Calculated properties

PtRhNiAl3 (I4/mmm, tetragonal) was studied in SevenNet-0 (machine-learned potential) (remark: doubtful: the cell and its end members may not have kept one structure), where its ΔE_mix vs. P4/mmm Rh2NiAl3 and P4/mmm Pt2NiAl3 equals 2.822 meV atom⁻¹. Within SevenNet-0 (machine-learned potential), Pt3RhNi2Al6 (I4mm) (remark: doubtful: the cell and its end members may not have kept one structure) is found to have a ΔE_mix vs. P4/mmm Rh2NiAl3 and P4/mmm Pt2NiAl3 of -8.594 meV atom⁻¹.